Calculated properties

tetragonal Pd4Sb (#87) | DFT-r2SCAN | Im ε_inter at ħω = 3 eV 9.3 | Im ε_inter at ħω = 5 eV 6.1
monoclinic MgMnAs2O7 (#14) | r2SCAN+U shifted to the HSE06 gap | RI at 589 nm (vibration direction 57° from a) 1.77 | refractive index at 589 nm at 30° to the c axis 1.79 | refractive index nb at 589 nm 1.80
rhombohedral NaHg2IO6 (#148) | DFT-r2SCAN | convex hull distance ΔE_hull 0.0 meV atom⁻¹ | atomization energy per atom 2.68 eV/atom | mass density 8.23 g cm⁻³ | E_form (SOC) -0.639 eV/atom
triclinic C17H12BrNO (#2) | r2SCAN+rVV10 | effective mass of electrons 6.20 m_e
Sc6Si2BiSe3 (C2/m) | DFT-r2SCAN | absorption cross section per unit volume of a small sphere in water from 400 to 700 nm 16 μm²/μm³ | absorption cross section per unit volume of a small sphere in water from 700 to 1350 nm 5.2 μm²/μm³
orthorhombic Ca2Zn3Bi4 (#64) | r2SCAN+rVV10 | Vzz at the Ca nucleus 0.79 ×10²¹ V/m² | η of the EFG at Ca 0.51 | magnitude of e²qQ/h at the Ca site 0.775 MHz | highest ν_NQR(Ca) 0.162 MHz
Y3Sb2S (Immm) | r2SCAN+rVV10 | 450 nm reflectance 35 % | 550 nm reflectance 34 % | 633 nm reflectance 31 % | 650 nm reflectance 31 %
Ag3InGa2Se6 (I-4) | r2SCAN+rVV10 | effective mass of electrons 0.10 m_e
monoclinic Ba3Pr2UAs6 (#12) | r2SCAN+rVV10 shifted to the HSE06 gap (remark: 4f levels left out) | calculated absorption onset relative to the band gap 0.12 eV | direct-transition absorption onset at α = 10 × 10⁴ cm⁻¹ 1.39 eV | absorption coefficient at 589 nm from direct transitions 45 per μm | ideal solar cell efficiency η (thickness L = 0.5 μm, direct absorption) 27.4 %
tetragonal Cs2KMnF6 (#139) | r2SCAN+U | magnitude of e²qQ/h at the K site 1.86 MHz | highest ν_NQR(K) 0.932 MHz | Vzz at the Mn nucleus -8.90 ×10²¹ V/m² | η of the EFG at Mn 0.00 | magnitude of e²qQ/h at the Mn site 71.0 MHz | highest ν_NQR(Mn) 21.3 MHz
tetragonal MgZr3N4 (#139) | DFT-r2SCAN | DOS at the Fermi level 0.22 per eV per atom
Ca2TiMoO6 (P-1) | r2SCAN+U | m*h (6° off [1−10]) 3.0 m_e | m*h (4° off [110]) 3.7 m_e | effective hole mass along the crystallographic c axis 7.2 m_e